Calculated properties

free-standing (001) slab of polar orthorhombic (Pca21) ZrO$_{2}$ with 6 cation layers, P along c, 1×2 supercell, 2 × (OH⁻ on the P+ face, H⁺ on the P− face), 1 Al_Zr and 1 F_O per 53 Å² cell, dopants in the surface cation layer of the P− face by one-shot HSE06 on r²SCAN+rVV10 orbitals and geometries (remark: not checked against measurements) → solution energy per aluminium atom from corundum and HF, releasing monoclinic ZrO$_{2}$ and H$_{2}$O -1.349 eV per Al